Cl3GaMg (R-3c, No. 167) / r²SCAN / volume per atom 23.5 Å³/atom
Dy2Eu3Si3 (I422, No. 97) / r²SCAN (remark: 4f moments left out) / maximum local magnetic moment 6.86 μB / magnetisation μ0M 0.39 T / Fermi-level spin polarization magnitude 15 % / energy gain of the FM state over the most stable alternative spin configuration -5 meV per magnetic atom
In4C (P-43m) / r²SCAN / E_f 0.61 eV/atom
B2LaNi8Sr (P6/mmm, No. 191) / r²SCAN / K0 149 GPa
N2S2SrZr2 (Immm, No. 71) / r²SCAN / volume per atom 19.2 Å³/atom
Co3Ni4 (Cmcm, No. 63) / r2SCAN+DMFT at 600 K with a fixed double counting / minimum of the magnetic-ion character at the VBM and at the CBM (DMFT, 0 if gapless or if the gap is set by a wide band) 0.00 %
Ni3RuSb3 (P2_1/m, No. 11) / r2SCAN+rVV10 / E_f -0.19 eV/atom
La2MgPtSe5 (P2_1, No. 4) / PET-MAD, harmonic, on a structure that the potential relaxed and DFT didn't / lowest zone-center optical phonon frequency (MLIP, imaginary shown as negative) 12 cm-1 / highest Γ-point phonon frequency without LO-TO splitting (machine-learning potential) 348 cm-1 / lowest cell-doubling zone-boundary phonon frequency (MLIP, imaginary modes shown as negative) 6 cm-1 / most negative phonon frequency (MLIP, 0 if no imaginary modes) 0 cm-1 / maximum phonon frequency (machine-learning potential) 348 cm-1 / mean phonon frequency ⟨ω⟩ (MLIP) 131 cm-1
Ca2OSe (P4/nmm, No. 129) / r²SCAN / volumetric mass density 3.14 g cm⁻³ / E_coh 4.86 eV/atom
B2Co5W3 (Cmmm, No. 65) / r²SCAN / volume per atom 10.8 Å³/atom
BaCs2Te2 (Ibam, No. 72) / HSE / calculated E_gap 2.76 eV
C2Mn3Mo (P-3m1, No. 164) / r²SCAN / E_f -0.07 eV/atom
In2SiTe5 (C2, No. 5) / r2SCAN+rVV10 / K0 21 GPa
BaMo2O2(P2O7)2 (P21/c) / r2SCAN+U / calculated Eg (direct) 2.92 eV
CdSb4Te4 (P-3m1, No. 164) / r2SCAN+rVV10 / calculated E_gap 0.00 eV
Cr4FeNaS8 (Cm, No. 8) / r²SCAN / K0 57 GPa